Within r²SCAN, a Zn atom (bonded to 4 O; 3.68 Å from the defect) at an O vacancy holding two H (charge 0; as two H on metals; the missing O was bonded to 2 In and 1 Zn; nearest metals Zn at 1.8 Å, In at 1.9 Å, In at 2.4 Å, In at 3.1 Å and Zn at 3.6 Å) in amorphous In-Zn-O with In:Zn = 1:2 (remark: not checked against measurements; a learned potential made the glass; with the core hole its sign may differ) is found to have an initial-state Zn 1s binding-energy shift (relative to its element's mean in the defect-free film) of 0.08 eV and an initial-state Zn 1s binding-energy shift (relative to the same atom without the defect) of 0.00 eV.
Niobium at the silicon position (NbSi) in 4H-carborundum (4H polytype, quasi-cubic (k) Si site, neutral, 1 unpaired electron, 1×10²⁰ cm⁻³, 300 K, RTA) was studied in r²SCAN + T-matrix and Boltzmann transport (remark: this method missed its lab check; leaves out scattering by the defect's spin or reorientation; rough, as its electronic state depends on the k-points; the force constants are rough), where its phonon frequency (below which 50% of the heat is carried) equals 2.6 THz and its phonon mean free path (below which 50% of the heat is carried) equals 1100 nm.
The band of the Si-H stretch of SiH3 bonded to Si (one mode per cell) at the reacting site after the step Si2H6(g) → Si2H5* + H* (at an adatom and the nearest rest atom (bare Si and bare Si)) on clean adatom-bearing Si(111)-2×2 (in-plane cell area of 1.5 nm²) was studied in r²SCAN+rVV10 (remark: not checked against measurements; the product may have lower forms), where its infrared intensity (per cell, field normal to the surface) equals 19 km/mol.
Within ωB97X-D3(BJ), the transition state of the gas-phase abstraction B(CH3)3 + CF3 → B(CH2)(CH3)2 + CHF3 (doublet path) is found to have a C-H distance (breaking bond) of 1.28 Å, a C-H Mayer bond order (breaking bond) of 0.61, a C-H distance (forming bond) of 1.44 Å and a C-H Mayer bond order (forming bond) of 0.39.
Within r²SCAN with half a core hole, an O atom (neighbours Ga at 1.87 Å (which has 5 O), Ga at 1.95 Å (6 O), Ga at 2.06 Å (6 O), Ga at 2.09 Å (5 O)) in amorphous In-Ga-O with In:Ga = 1:5 (undefected host, quenched structure no. 2, broadening width 1 eV, energies corrected to reproduce the experimental peak in ZnO) (remark: not checked against measurements; a learned potential made the glass) is found to have a peak cross-section of the O K-edge absorption (1st of 3 peaks) of 1.07 Mb, a peak cross-section of the O K-edge absorption (2nd of 3 peaks) of 1.00 Mb and a peak cross-section of the O K-edge absorption (3rd of 3 peaks) of 1.09 Mb.
Within r²SCAN molecular dynamics, the recoil ejection of F from the surface of initially bare TiN(100), with N replaced by 3 F at 5.6 per nm² (single recoil event of 10.77 eV, F knocked outward at 0° to the surface normal, starting 2.81 Å below the highest atom, 3 F-Ti bonds to the substrate, 0.71 nm² supercell at 0 K) is found to have a kinetic energy of the F along the normal (at 5.21 fs) of 10.11 eV, a kinetic energy of the F along the normal (at 10.69 fs) of 8.72 eV, a kinetic energy of the F along the normal (at 15.65 fs) of 7.10 eV, a kinetic energy of the F along the normal (at 22.46 fs) of 5.13 eV, a kinetic energy of the F along the normal (at 30.44 fs) of 3.84 eV and a kinetic energy of the F along the normal (at 37.9 fs) of 3.28 eV.
Within HSE06 on r²SCAN+rVV10 geometries, monoclinic (P21/c) ZrO2 with Mg on 3.12% of the cation sites, compensating vacancies on 1.56% of the O sites and uncompensated vacancies on 1.56% of the O sites (stress-free, one quasi-random Zr31MgO62 cell) (remark: not checked against measurements) is found to have a highest filled level relative to the polar Pca21 phase's (aligned at the anions) of -0.13 eV and a lowest empty level relative to the polar Pca21 phase's (aligned at the anions) of -0.08 eV.
An O atom (bonded to 1 In and 2 Zn; 3.83 Å from the defect) at an O vacancy holding one H (charge -1; as H on metal; the missing O was bonded to 4 In; nearest metals In at 1.5 Å, In at 2.1 Å, In at 2.2 Å, In at 2.5 Å and Zn at 3.7 Å) in amorphous In-Ga-Zn oxide (In:Ga:Zn = 5:1:6) was studied in r²SCAN (remark: not checked against measurements; a learned potential made the glass; it may ionize in a larger cell; metals trap two of the electrons, and in HSE06 such forms are almost never as stable as charge +1; without the cell's charged background, about 0.2 eV higher per unit of positive charge; with the core hole its sign may differ), where its initial-state O 1s binding-energy shift (relative to its element's mean in the defect-free film) equals -0.15 eV and its initial-state O 1s binding-energy shift (relative to the same atom without the defect) equals -0.10 eV.
one Sc atom on free-standing pristine monolayer GaSe was studied in rev-vdW-DF2 on r²SCAN+rVV10 geometries (remark: the same calculation in r2SCAN+rVV10 missed its lab check; may not be converged), where its energy relative to the free atom (at the transition state for passing through) equals -1.65 eV.
Within LAK on r²SCAN geometries, an In atom (bonded to 5 O; to 6 O without the defect; 3.96 Å from the defect) at interstitial H (charge +1; as a hydroxyl; nearest metals Ga at 2.4 Å, In at 2.6 Å, Ga at 2.7 Å, Ga at 3.1 Å and Ga at 3.2 Å) in amorphous In-Ga-Zn-O (In:Ga:Zn = 3:2:1) (remark: such values missed their lab check, which had only other elements; a learned potential made the glass; includes a lasting rearrangement of the glass) is found to have a quadrupole coupling C_Q of ¹¹⁵In of 404 MHz.
Within rev-vdW-DF2, an ordered monolayer of the alcohol C10H5F17O (R-OH → RO* + ½ H2, R = 1H,1H,2H,2H-perfluorodecyl) on bare Ru(0001) (3.17 molecules per nm², 2 per cell) (remark: this kind of calculation missed its lab check; such tilts were far too large) is found to have a mean tilt of the tails from the surface normal of 36 degrees.
Within G0W0@ωB97X-D3(BJ)//ωB97X-D3(BJ), gaseous Cu(allyl) (name: (allyl)copper) (remark: not checked against measurements) is found to have a binding energy of occupied level 7 (counted from the highest, with levels of like energy grouped) of 14.2 eV, a binding energy of occupied level 8 (counted from the highest, with levels of like energy grouped) of 15.4 eV, a binding energy of occupied level 9 (counted from the highest, with levels of like energy grouped) of 18.0 eV, a binding energy of occupied level 10 (counted from the highest, with levels of like energy grouped) of 21.1 eV and a binding energy of occupied level 11 (counted from the highest, with levels of like energy grouped) of 24.3 eV.
Within r²SCAN+rVV10, lithium and yttrium co-doped zinc blende ZnO, 4.17 at.% Li and 4.17 at.% Y on the cation sublattice (σ = 0, single SQS configuration, Zn44Li2Y2O48) is found to have a volume per cation site of 23.70 Å³.
the first transition state for Si–N bond cleavage in SiF3-N(CH3)SiH3 (SiCN cluster model) by HF in water (3 further explicit waters, etchant at 1 mol/L, associative path; at this point: Si-F forms and H transfer) was studied in ωB97M-V/SMD//B3LYP-D4, where its Si-N Wiberg bond order (bond to the leaving group) equals 0.82, its intrinsic atomic orbital charge on the central Si equals 2.03 e, its intrinsic atomic orbital charge on the leaving N equals -1.04 e and its Si-F Wiberg bond order (forming bond) equals 0.13.
Within r²SCAN+rVV10, a C atom (bonded to 3 H and O) of intact adsorbed MeOH on clean hexagonal La2O3(0001) (coverage 0.83 × 10¹⁴ cm⁻²) (remark: at best metastable, as a reacted form is lower) is found to have a shortest bond length C-H of 1.09 Å, a longest bond length C-H of 1.10 Å, a bond length C-O of 1.42 Å and a height above the adsorbate-free surface's top heavy atom of 2.7 Å.
Zirconium at the tungsten position (ZrW) in cubic tungsten mononitride (No. 221) was studied in PBEsol on r²SCAN geometries (remark: not checked against measurements), where its solution energy (against bulk Zr and bulk W) equals -0.71 eV.